First-principles data

Crystal	Space group	System	Theory	Remark	Result
α-cristobalite SiO2(101) with 4.9 single silanols per nm²	-	etch step (*O)3SnF + H2O(g) → (*O)2SnF(OH)···*OH (H2O adding across the Sn-O back bond; Sn in place of the reacting Si atom), 1.63 nm² cell	RPBE//r²SCAN+rVV10	r2SCAN+rVV10 missed its lab check on barriers	activation energy E_a with respect to the adsorbed reactant state 0.59 eV; energy of the transition state with respect to the infinitely separated reactants 0.25 eV; back-reaction barrier 0.39 eV
conversion of adsorbed CH2NCCH and adsorbed oxygen into adsorbed CHCNCH and adsorbed OH on Ru(10-11)	-	-	rev-vdW-DF2	-	d(C–H) at the transition state for the bond being cleaved 1.40 Å; length of the forming H-O bond in the transition state 1.29 Å; imaginary frequency of the transition state (magnitude, rigid slab) 1599 cm⁻¹; Bader charge on the adsorbate in the transition state (net) -1.43 e; ZPE correction to the forward barrier -0.19 eV
low-density non-crystalline InGaZnO4 (mass density 5.24 g/cm³)	-	O atom (bonded to 2 In and 1 Ga; 3.94 Å from the defect) at an O vacancy (charge 0; the missing O was bonded to 1 In and 3 Zn; nearest metals Zn at 1.8 Å, In at 1.9 Å, Zn at 2.3 Å and Zn at 2.7 Å)	LAK on r²SCAN geometries	such values missed their lab check; a learned potential made the glass	¹⁷O C_Q 2.81 MHz
amorphous W80C20	-	melt-quenched	PBEsol	a learned potential made the glass	electronic DOS N(ε_F) per atom 0.56 states/(eV atom)
IrAl	Pm-3m	Sc on Ir's site at the antiphase boundary on (110), with a shift of 1/2[1-11], after sliding sideways from the ideal structure	r2SCAN	not checked against measurements	segregation energy at the site closest to the fault plane (negative = bound) -1.193 eV
Si–Ge bond-breaking reaction of the SiGe model cluster SiH2(GeH3)-GeH3 with HO2⁻ (O–O bond retained) in water	-	with 3 extra explicit water molecules and 1 M etchant, via an associative route	LC-ωPBE-D3(BJ)/SMD//B3LYP-D4	this method missed its lab check; ωB97M-V's barriers for Ge and SiGe are far above those from measured etch rates	activation free energy at 25 °C (largest rise from the reactants or any earlier minimum) 61.0 kJ/mol; log10 of the pseudo-first-order Eyring rate constant per bond in s⁻¹ at 25 °C and 1 mol/L etchant 2.1
non-crystalline HfO2 with 6.7 surface OH groups per square nanometer	-	reaction OH* + Hthd → thd* + H2O (Hthd = 2,2,6,6-tetramethyl-3,5-heptanedione (enol)), A = 2.39 nm² per cell	HSE06-D3(BJ)//r²SCAN+rVV10	not checked against measurements; one patch of a glass that a learned potential made; other bonds change too	ΔE_r for non-interacting reactants going to non-interacting products -0.76 eV; byproduct desorption energy, E_des 0.88 eV
second transition state in the aqueous cleavage of the Al-F bond of AlF2(H2O)3-F by F⁻	-	3 further explicit waters, etchant at 1 mol/L, a path on which the metal first binds the new group; at this point: Al-F breaks	ωB97M-V/SMD//B3LYP-D4	-	Al-F WBO (bond to leaving group) 0.11; intrinsic atomic orbital (IAO) charge on the Al center 1.55 e; charge of the departing F atom in the intrinsic atomic orbital basis -0.65 e
Mo(110) (clean surface)	-	reaction Ru(tmm)(CO)3 → Ru(tmm)(CO)2* + CO* (Ru(tmm)(CO)3 = tricarbonyl(trimethylenemethane)ruthenium) at a full inhibitor layer of pyridine (bound by pyridine → C5H4N* + ½ H2; 4.6 per nm²), A = 1.54 nm², P = 10 Pa	transition-state theory on r²SCAN+rVV10	not checked against measurements; from a constrained structure, not a true saddle; the final products' energy is unknown; with estimated vibrations	log10 of the net rate per site in s⁻¹ at 150 °C, ignoring competing reactions -33.1; log10 of the net rate per site in s⁻¹ at 250 °C, ignoring competing reactions -27.3; log10 of the net rate per site in s⁻¹ at 350 °C, ignoring competing reactions -23.4
amorphous SiCN:H with a hydrogen content of 21 at.% (simulation cell Si46N32C26H28)	-	one Ar atom, at the limiting constriction of one cell, ringed by 9 Si, 4 C and 5 N atoms, centre 1.34 Å from the nearest atom of the unperturbed matrix, nearest contact Ar–H at 2.05 Å	r²SCAN+rVV10	not checked against measurements; the glass is a bond-switching model	activation energy for permeation, from the gas phase to the top of the easiest path through the glass 2.67 eV; bottleneck energy of the easiest diffusion path through the glass, relative to the most stable site 2.57 eV; ZPE correction to the permeation barrier 0.03 eV
α-GaN	-	interstitial Ni atom (Ni_i), lowest-energy structure taken separately for each charge	DD-r²SCAN	not checked against measurements	lowest principal elastic dipole moment at charge +1 and E_F = E_v (positive sign: defect expands the lattice) 12.5 eV; middle principal elastic dipole moment at charge +1, Fermi level at VBM (sign convention: positive expands the crystal) 13.8 eV; highest elastic dipole principal value for the defect with charge +1, Fermi level at the top of the valence band (expansion positive) 16.6 eV
amorphous Al2O3 with 7.2 F atoms/nm²	-	surface Al atom (bonded to F and 4 O, and to O of the adsorbate; 1.7 Å below the adsorbate-free surface's top heavy atom) beside intact adsorbed EtOH, adsorption density 0.90 nm⁻²	HSE06 ΔSCF on r²SCAN+rVV10 geometries	its lab check passed, but had no case like this; one small patch, and a learned potential made the glass; the surface is metastable, as it has a lower form	Al 2p3/2 CLS relative to the substrate component 0.69 eV
β-YAl3	R-3m, No. 166	r2SCAN-relaxed structure	r²SCAN with spin–orbit coupling + Boltzmann transport with a constant relaxation time	the same calculation in r2SCAN missed its lab check on Hall coefficients for a constant mean free path; the mean Hall coefficient's sign depends on the scattering that is assumed	weak-field ordinary Hall coefficient at 295 K with the magnetic field along the a axis -0.794 ×10⁻¹⁰ m³/C; low-field ordinary Hall coeff. (295 K, B ∥ c, n-type negative) -7.61 ×10⁻¹⁰ m³/C; ordinary ⟨R_H⟩ (295 K, B → 0, orientation average) -3.07 ×10⁻¹⁰ m³/C
gaseous GeMe2	-	name: dimethylgermanium	B2GP-PLYP-D3(BJ)//ωB97X-D3(BJ)	not checked against measurements	anion vertical detachment energy 0.54 eV
an O vacancy near the interface of Si2N2O on Si(001)	-	2.3 Å into the amorphous Si2N2O from interface 2, at a site bonded to 2 Si	TASK	one site in one model; shallow levels aren't counted	charge state of lowest formation energy over the whole Si band gap 0.00 e
Cl on O's site in amorphous In-Ga-Zn oxide (In:Ga:Zn = 1:1:2)	-	at an O site originally bonded to In at 2.04 Å, Zn at 2.07 Å, Zn at 2.10 Å, In at 2.17 Å	HISS	a learned potential made the glass; not checked against measurements; one site in one model; includes a lasting rearrangement of the glass	(+1/−1) level's depth below the conduction band minimum -0.10 eV